DFT results

wurtzite AlN, C–Hf defect pair (C_N–Hf_Al), charge +1, spin 1/2, about C3v symmetry, nucleus: Al with 4 N at 1.89 Å, 4.26 Å from the atom with the most spin, mean of 6 alike / HSE06 hybrid DFT (remark: the isotropic part lacks core polarization) / isotropic hyperfine parameter a for ²⁷Al: -0.06 MHz / ²⁷Al dipolar hyperfine coupling b (A_∥ = a_iso + 2b): 0.56 MHz
alpha-Al2O3 (space group #167), Ru at an interstitial site (Ru_i), charge +3, spin 1/2, about C1 symmetry, nucleus: Al with 6 O at 1.85 to 1.99 Å, 3.37 Å from the atom with the most spin, the lower in isotropic coupling's size of 2 such / DD-PBE0 on HSE06 geometries (remark: the isotropic part lacks core polarization) / isotropic hyperfine parameter a for ²⁷Al: 7.66 MHz / ²⁷Al dipolar hyperfine coupling b (A_∥ = a_iso + 2b): 1.20 MHz